Simulation summary

* Ti2BiLiO6 (P4/mmm): DFT-r2SCAN V/N 11.5 Å^3/atom
* ZnCdO2 (P3m1), -0.5% equibiaxial strain in (0001): SevenNet-0 (machine-learned potential) V/N 14.5 Å^3/atom